r²SCAN+rVV10 predicts that monoclinic (P21/c) ZrO2 with Al on 12.5% and Ti on 6.25% of cation sites and compensating vacancies on 3.12% of O sites (stress-free, one quasi-random Zr26Al4Ti2O62 cell) (remark: not checked against measurements) has an average high-frequency dielectric constant ε_∞ of 4.68.